Q: What does r2SCAN+rVV10 give for a single layer of SnS-type SnS (at -2% strain along the zigzag axis with the other axis held, uniform polarization reversal at fixed lattice) (remark: not checked against measurements)?
A: The FE switching barrier height is 95.15 meV per 4-atom cell.

Q: What does r2SCAN+rVV10 give for monolayer SnSe in the SnS structure (at -4% biaxial strain, uniform polarization reversal at fixed lattice) (remark: not checked against measurements)?
A: The FE switching barrier height is 21.24 meV per 4-atom cell.

Task: estimate the LDA result for monolayer GeSe in the SnS structure (at +4% strain along the armchair axis with the other axis held, uniform polarization reversal at fixed lattice) (remark: not checked against measurements).
Answer: FE switching barrier height 78.06 meV per 4-atom cell